Simulation summary

Re(0001) on Ca-ended CaSnO3(010) (orthorhombic perovskite structure) / r2SCAN+rVV10 (remark: this method failed a lab check: a work of adhesion's change between two substrates) / work of separation: 1.22 J/m2 / work of adhesion (capped at twice the metal surface energy): 1.22 J/m2 / contact angle: 128 deg
cubic FeNi3(100)/NaCl-type KI(100) contact / r2SCAN+rVV10 with HSE06 band edges (remark: this method failed a lab check: a barrier's change between two metals on one substrate) / Schottky barrier height for electrons: 1.26 eV / Schottky barrier height for holes: 3.45 eV
YAs contact to InAlP2(001) / r²SCAN / interfacial energy σ: -0.269 J/m2
I41/a SrWO4(101) on P-3m1 SrZn2P2(0001) / r2SCAN+rVV10 / work of separation: 0.612 J/m2 / shortest interatomic distance across the interface: 2.08 Å / interface dipole barrier: -1.58 eV
two-layer MoS2 / r2SCAN+rVV10 (remark: this method failed a lab check: work of separation) / work of separation: 0.346 J/m2
interface of GaN with Ga0.3125Al0.6875N grown on GaN(0001) / HSE06+SOC (remark: this method failed a lab check: barrier for holes) / hole barrier from GaN into Ga0.3125Al0.6875N: 0.412 eV
cubic Fe(110)/tetragonal CuAlSe2(110) stack / r2SCAN+rVV10 / shortest interatomic distance across the interface: 2.35 Å / interface dipole barrier: 0.638 eV
Ni(001) on HfO2(101) (tetragonal zirconia structure) / r2SCAN+rVV10 / interfacial distance: 1.55 Å
face-centered cubic Au(110)/tetragonal AlGaAs2(100) [zincblende (110)] stack / r2SCAN+rVV10 (remark: this method failed a lab check: work of separation) / work of separation: 1.48 J/m2
P63mc GaN(11-20) on Pmc21 InGaN2(010) [wurtzite (10-10)] / r2SCAN+rVV10 / work of separation: 1.98 J/m2 / shortest interatomic distance across the interface: 1.54 Å / interface dipole barrier: -0.269 eV
cubic BaSnO3(110) grown on cubic Y3Al5O12(110) / r2SCAN+rVV10 with HSE06 band edges / hole barrier from BaSnO3 into Y3Al5O12: 0.184 eV / electron barrier from Y3Al5O12 into BaSnO3: -3.48 eV
ThCr2Si2-type LaCo2Si2 in I4/mmm / r²SCAN / density: 6.40 g/cm³ / energy relative to competing phases: -67 meV atom⁻¹ / E_coh per atom: 5.20 eV atom⁻¹ / density of states at the Fermi energy: 0.58 per eV per atom